First-principles data

GGA-PBEsol predicts that the (010) surface of Ti3CN2 (C2/c) (13.5 Å film) has a workfunction of 3.70 eV.

GGA-PBEsol predicts that the (110) surface of rock-salt YN (Fm-3m) (20.8 Å film) (remark: doubtful: it includes the strain energy of another functional's geometry) has a surface energy γ of 2.31 J m⁻².

GGA-PBEsol predicts that Au(111) surface (No. 225) (film 14.1 angstroms in thickness) has an average nearest-neighbor distance ⟨dNN⟩ of 2.882 angstrom, a slab thickness between the outermost nuclei of 11.82 angstrom and a shortest interatomic contact of 2.880 angstrom.

GGA-PBEsol gives Ga2AlAs3 (Imm2) a unit-cell edge length a of 4.027 angstrom, a cell parameter along the b axis of 12.07 angstrom and a length of lattice vector c of 5.678 angstrom.